Calculated properties

1. Cl-terminated Si(100)-(2×1), one Cl per surface dimer atom, aniline adsorbed, 1.18 nm² cell: transition-state theory on r2SCAN+rVV10 (remark: not checked against measurements) log10 of the first-order rate constant for molecular desorption in s⁻¹ at 150 °C 12.9
2. O_i point defect near the interface of a-HfO2 on a-In3GaZn2O8, 1.8 Å into the amorphous In3GaZn2O8 from interface 1, bonded to 1 Hf + 1 O at charge +2, bonded to 1 Hf + 2 Zn at charge -2: HSE (remark: one site in one model; shallow levels aren't counted; its depth differs with its charge) stable charge state q at EF = EV (amorphous In3GaZn2O8) 2 e, thermodynamically stable charge state for EF at the a-In3GaZn2O8 CBM -2 e
3. gaseous SiFClBr2⁺, doublet, cation of: dibromochlorofluorosilane: ωB97X-D3(BJ) r(Si-F) 1.554 Å, r(Si-Cl) 1.957 Å, distance between the central Si atom and a coordinating Br atom 2.220 Å, ∠Br–Si–Br 82 deg, Br–Si–Cl interatomic angle 116 deg, Br–Si–F interatomic angle 111 deg
4. transition state in the aqueous cleavage of the Si-Si bond of SiH(GeH3)(SiH3)-SiH3 (a cluster model of SiGe) by water, 3 further explicit waters, in pure water, direct path with no adduct; at this point: Si-O forms, Si-Si breaks and 4 H transfers: B3LYP-D4/C-PCM Si–Si_LG distance (LG: leaving group) 3.596 Å, absolute value of the imaginary frequency 589 cm-1, silicon–oxygen separation along the forming bond 1.702 Å, angle of the bond being formed to the leaving-group bond 170 deg
5. the reaction SiCl4* → SiCl3* + Cl* on Ni/Si-terminated NiSi(010) (axes b < a < c): harmonic transition-state theory on RPBE//rev-vdW-DF2 log₁₀(k_−1/s⁻¹), reverse step, per site with θ = 1 for each reacting adsorbate, T = 300 °C -2.0, log10 of the fraction of gas-phase collisions with the surface that lead to reaction at 300 °C -13.4
6. bare TiN(100), reaction [C5H7O2]* + Ru(EtCp)2 → EtCp* + [C5H7O2]Ru(EtCp)* (Ru(EtCp)2 = bis(ethylcyclopentadienyl)ruthenium) at a full inhibitor layer of acetylacetone (enol) (bound by Hacac → C5H7O2* + ½ H2; 3.4 per nm²), less one molecule per cell,, 1.78 nm² cell: optB88-vdW//r2SCAN+rVV10 (remark: not checked against measurements; a structure isn't fully relaxed; from a constrained structure, not a true saddle; its electronic state is in doubt) surface reaction barrier starting from the adsorbed state 4.74 eV
7. Al (Fm-3m, #225), (111) cleavage through a layer of substitutional Y on Al sites, 3.63 Y per nm² or 1 per 4 primitive cells of the plane, neutral cell, cut between atomic planes 2.30 Å apart: r2SCAN+rVV10 on r2SCAN geometries (remark: the same calculation in r2SCAN missed its lab check) change in relaxed work of separation per Y atom (bulk-to-surface segregation energy, negative if embrittling) -0.46 eV, change in relaxed work of separation ΔW_sep/W_sep,0 relative to the pure crystal -12.1 %
8. nickel–niobium neutral-atom pair in isolation, lowest electronic state found, classical scattering by the repulsive part of the potential, by centre-of-mass energy: scalar-relativistic PBE0 (remark: not checked against measurements) diffusion cross section at 100 eV 3.66 Å², diffusion cross section at 300 eV 2.37 Å², diffusion cross section at 1000 eV 1.36 Å², diffusion cross section at 3000 eV 0.729 Å²